Simulation summary

Compound	Space group	Case	Method	Result
orthorhombic Pt₅Al (010)	Cmmm	17.5 Å thick	BEEF-vdW	density of states within about 0.2 eV of the Fermi level 0.854 states/eV per atom
La₃Ta₂N₆	-	(101) slab, approx. thickness 12 Å, Cr instead of the outermost Ta	HSE	density of states within about 0.2 eV of the Fermi level 0.109 states/eV per atom; spin polarisation near the Fermi level 70.48 %; largest spin moment on one atom 2.038 μB